Simulation summary

single Mo atom adsorbed on a pseudomorphic Ag bilayer on Pt(111) by transition-state theory on RPBE with PBEsol's prefactor (remark: not checked against measurements; the added element's arrangement is assumed; only a scale, as the barrier is under 3 kT) => rate per path of hopping in the easiest direction (25 °C) 1e+12 s⁻¹, rate per path of hopping in the easiest direction (100 °C) 1.1e+12 s⁻¹, rate per path of hopping in the easiest direction (250 °C) 1.2e+12 s⁻¹, rate per path of hopping in the easiest direction (400 °C) 1.2e+12 s⁻¹
single Mo adatom on the Cu_0.75Co_0.25 top layer of Cu(111) by transition-state theory on RPBE with PBEsol's prefactor (remark: not checked against measurements; functionals disagree on its spin; the added element's arrangement is assumed) => rate per path of hopping in the easiest direction (25 °C) 0.62 s⁻¹, rate per path of hopping in the easiest direction (100 °C) 220 s⁻¹, rate per path of hopping in the easiest direction (250 °C) 190000 s⁻¹, rate per path of hopping in the easiest direction (400 °C) 7.7e+06 s⁻¹